Simulation summary

Calculations on a surface Hf atom (bonded to 6 O, and to O of the adsorbate; 1.3 Å below the adsorbate-free surface's top heavy atom; one of 2 alike) beside intact adsorbed HCOOH on clean m-HfO2(-111) (surface coverage 0.76 nm⁻²) with PBEsol ΔSCF on r²SCAN+rVV10 geometries (remark: its lab check passed, but had no case like this; at best metastable, as a reacted form is lower; less sure for a transition metal in a compound) yield a core-level Hf 4f7/2 binding-energy shift (relative to the substrate's own line) of 0.05 eV.
With HSE06 ΔSCF on r²SCAN+rVV10 geometries, we obtain for a Hf atom (in a molecule with no bond to the surface; bonded to O and 11 C) of intact adsorbed Hf(MeCp)2Me(OMe) on a-SiO2 (4.1 Si-CH3/nm²) (surface coverage 0.69 nm⁻²) (remark: not checked against measurements; one small patch, and a learned potential made the glass; less sure for a transition metal in a compound) a core-level Hf 4f7/2 binding-energy shift (relative to Hf bonded to O and 11 C in gaseous Hf(MeCp)2Me(OMe)) of -0.75 eV.